Computed values

| Compound | Symmetry | System | Functional | Remark | Result | measured |
|---|---|---|---|---|---|---|
| A15 AuZr3 | Pm-3n | (111)-oriented surface | DFT (r2SCAN) | - | surface energy σ 1.86 J m-2 | - |
| Nb2Ti2Mg5C3O6 | P63/mmc | - | DFT (r2SCAN) | - | formation energy -2.20 eV per atom | - |
| BeMgTe2 | I-42d | - | derived from a search for surface states (r2SCAN+rVV10) | may differ on a face or cut of like energy | semilocal E_g(surface)/E_g(bulk) 100 % | - |
| NbCsN2 | I-42d | neutral N vacancy (V_N), N-rich | DFT (r2SCAN) | - | defect formation energy 3.71 eV | - |
| Zr5Ba2N8 | C2/m | - | a learned potential, on a structure that the potential relaxed and DFT didn't | - | MLIP-relaxed volume (no DFT relaxation) 14.98 Å3/atom; energy of formation ΔE_f from a machine-learned interatomic potential at the geometry optimized with that potential rather than DFT -1.422 eV per atom; MLP-predicted formation energy with respect to competing phases for a structure relaxed by the MLP only, without DFT 138 meV/atom | - |
| Au3YSm2Sb4 | I-42d | - | DFT (r2SCAN) | - | modulus of rigidity 43 GPa; tensile modulus 110 GPa | - |
| Ti4Hg2InC3 | R3m | - | DFT (r2SCAN) | - | mean surface energy of the equilibrium morphology 0.95 J m-2; percentage area of the main crystallographic form in the equilibrium habit 50 %; flatness of the equilibrium crystal habit 2.26; particle elongation (Gibbs–Wulff construction) 1; Wulff shape sphericity Ψ 0.77; formation energy of a 5 nm nanoparticle -0.556 eV per atom | - |
| Cu2SO4 | I41/a | - | r2SCAN+U+rVV10 | - | formation energy -1.01 eV per atom | Cu2SO4 (Fddd): formation enthalpy -748 kJ/mol (298.15 K) |
| LiB6N4 | P-3m1 | - | DFT (r2SCAN) | - | formation energy -0.93 eV per atom | - |
| ThPt2La4Te8 | I-4 | - | r2SCAN+rVV10 | - | bulk modulus B_0 60 GPa | - |
| PdIr5RhMn5V | I4mm | - | DFT (r2SCAN) | - | magnetization M 0.00 μB/atom | - |
| Sc15K7S18 | R-3 | - | r2SCAN+rVV10 | - | mean surface energy of the equilibrium morphology 0.27 J m-2; percentage area of the main crystallographic form in the equilibrium habit 66 %; flatness of the equilibrium crystal habit 4.04; particle elongation (Gibbs–Wulff construction) 1; Wulff shape sphericity Ψ 0.64; formation energy of a 5 nm nanoparticle -1.776 eV per atom | - |